Q: What does PBEsol give for Sn$_2$Si$_6$Ge$_5$C$_3$ (space group C2, No. 5)?
A: The density of states within about 0.4 eV of the Fermi level is 0.238 states/eV per atom.

Q: What does PBEsol give for Zn substituting for Si in WGeSi (space group P4/mmm) (25% Zn)?
A: The density of states within about 0.4 eV of the Fermi level is 0.322 states/eV per atom.

Q: What does GFN1-xTB (tight binding) give for 3R-niobium disulfide (space group R3m, No. 160) (remark: doubtful: it relaxed to a cell whose proportions differ from the given one's by over 8%)?
A: The density of states within about 0.4 eV of the Fermi level is 0.993 states/eV per atom.

Q: What does r2SCAN give for neutral Ag on the Li site (next to 8 Li) in Li$_3$Ag (space group Fm$\bar{3}$m, No. 225) (32 atoms/cell)?
A: The density of states within about 0.4 eV of the Fermi level is 0.343 states/eV per atom.

Q: What does PBEsol give for a neutral Ru-site vacancy (site 1 of 2) in TiRu$_2$NbO$_8$ (space group Cmm2, No. 35) (24 atoms/cell)?
A: The density of states within about 0.4 eV of the Fermi level is 0.434 states/eV per atom.

Q: What does PBE give for Ti2AlC MAX phase (space group P63/mmc)?
A: The density of states within about 0.4 eV of the Fermi level is 0.402 states/eV per atom.

Task: estimate the PBE+D3(BJ) result for PtTe (space group R-3m).
Answer: density of states within about 0.4 eV of the Fermi level 0.455 states/eV per atom

Q: What does LDA give for Ti2SiGe (space group P21/m)?
A: The density of states within about 0.4 eV of the Fermi level is 0.452 states/eV per atom.

Task: estimate the PBEsol result for B replacing C in Si$_3$C (space group R3m, No. 160) (25% B doping) (remark: doubtful).
Answer: density of states within about 0.4 eV of the Fermi level 0.169 states/eV per atom

Task: estimate the optB86b-vdW result for TaTi$_2$NbO$_8$ (space group Pmmm, No. 47).
Answer: density of states within about 0.4 eV of the Fermi level 0.555 states/eV per atom, spin polarisation near the Fermi level 28.20 % and largest spin moment on one atom 0.386 μB

Q: What does PBE give for a neutral Nb-site vacancy (6-fold site) in TaNbN$_2$ (space group P31m, No. 157) (36 atoms/cell)?
A: The density of states within about 0.4 eV of the Fermi level is 0.213 states/eV per atom.

Q: What does r2SCAN give for neutral Hf on the Ta site (site 2 of 2) in HfTa$_2$NbC$_4$ (space group P2/m, No. 10) (32 atoms/cell)?
A: The density of states within about 0.4 eV of the Fermi level is 0.281 states/eV per atom.

Task: estimate the PBEsol result for a neutral Cu-on-Al antisite in Cu3Al (space group P4/mmm) (32-atom cell).
Answer: density of states within about 0.4 eV of the Fermi level 0.290 states/eV per atom

Q: What does revPBE give for SrTiTe$_3$ (space group P6$_3$/mmc, No. 194)?
A: The density of states within about 0.4 eV of the Fermi level is 0.490 states/eV per atom.

Task: estimate the r2SCAN result for a neutral Ta-site vacancy in TaWS$_2$Se$_2$ (space group P$\bar{6}$m2, No. 187) (24 atoms/cell).
Answer: density of states within about 0.4 eV of the Fermi level 0.359 states/eV per atom

Task: estimate the PBEsol result for a neutral H interstitial in shandite-type Co$_3$In$_2$S$_2$ (28 atoms/cell) (remark: doubtful).
Answer: density of states within about 0.4 eV of the Fermi level 0.624 states/eV per atom